Simulation summary

Within PET-OMAD-S (machine-learned potential), GaAlNP in P3m1 is found to have a formation energy of -0.54 eV per atom.